Computed values

We ran DFT (r2SCAN) on the chlorine–chlorine complex (ClSe–ClSe) in 2H-tungsten(IV) selenide (space group P63/mmc) (2H polytype, at the measured lattice, charge -1, C2v but nearly D3h symmetry) and found that its mean Cl–W bond length over 3 bonds for the other of the two Cl atoms in the defect is 2.549 Å, its average distance between one of the two defect Cl atoms and 3 neighboring W atoms is 2.548 Å and its net integrated spin magnetization is 1 μ_B.